{"compound": "Ti2AlC", "space_group": "P63/mmc, no. 194", "system": "Y atom occupying a Ti lattice site (YTi)", "method": "RPBE on r²SCAN geometries", "remark": "not checked against measurements", "heat of solution of yttrium (references: bulk Y and bulk Ti) [eV]": 1.77}
{"compound": "one excess Co atom in organosilicate low-k dielectric (SiCOH) with 1/4 of bridges as CH2", "system": "charge q = +2, EF − E_VBM = Eg/2, mean of the per-cell minimum-energy sites", "method": "HSE06 on r²SCAN geometries", "remark": "not checked against measurements; the glass is a bond-switching model", "solution energy relative to an isolated Co atom [eV]": 0.42}
{"compound": "Ni2Al3", "space_group": "P-3m1, no. 164", "system": "Hf atom occupying a Ni lattice site (HfNi), rich limits from the elemental reference phases or the onset of spontaneous vacancy formation, neglecting secondary compound phases", "method": "RPBE on r²SCAN geometries", "remark": "not checked against measurements; may not be converged with the cell's size", "defect formation energy of dissolved Hf, Ni-rich chemical potentials, bulk Hf reference [eV]": 3.68, "defect formation energy of dissolved Hf, Al-rich chemical potentials, bulk Hf reference [eV]": 2.19}
{"compound": "Ta2O5 (amorphous)", "system": "one Kr atom, lowest-energy interstitial site of one cell, centre 2.49 Å from the nearest pristine host atom, shortest contact with the host Kr···O 2.79 Å", "method": "PBE0-D3(BJ) on r²SCAN+rVV10 geometries", "remark": "not checked against measurements; a learned potential made the glass", "E_sol (vs. free gas, < 0 if bound) [eV]": 0.61}
{"compound": "MoN", "space_group": "Pnma, no. 62", "system": "bound F–vacancy pair, with the vacancy on the N site,, F adjacent to 6 Mo and 2 N, including the cost of creating the vacancy, HF as F source with H2 as by-product, elemental reservoir for the removed N", "method": "PBEsol on rescaled r²SCAN geometries", "remark": "not checked against measurements; the defect's cell may have distorted, which slightly raises its energy", "heat of solution without zero-point correction [eV]": 3.63, "ZPE-corrected solution energy (ZPE from r2SCAN) [eV]": 3.58}
{"compound": "an extra Y atom in organosilicate glass (SiCOH) with one methyl group to three Si", "system": "charge 0, mean over cells' lowest sites", "method": "DD-PBE0 on r²SCAN geometries", "remark": "not checked against measurements; the glass is a bond-switching model", "solution energy relative to an isolated Y atom [eV]": -3.15}
{"compound": "TaN", "space_group": "P-62m", "system": "Na on Ta's site, the lowest of the inequivalent sites, rich limits set by the pure elements or spontaneous vacancies, ignoring other compounds", "method": "optB86b-vdW on r²SCAN geometries", "remark": "not checked against measurements; may not be converged with the cell's size", "defect formation energy of dissolved Na, Ta-rich chemical potentials, bulk Na reference [eV]": 2.01, "defect formation energy of dissolved Na, N-rich chemical potentials, bulk Na reference [eV]": -0.67}
{"compound": "Pd2Si", "space_group": "P-62m, no. 189", "system": "bound He–vacancy pair, with the vacancy on the Si site,, ground-state Si site, CN of He = 9 Pd, including the cost of creating the vacancy, He from the gas phase, removed Si to its elemental standard state", "method": "r²SCAN", "remark": "not checked against measurements", "heat of solution without zero-point correction [eV]": 3.56, "E_sol (with ZPE) [eV]": 3.63}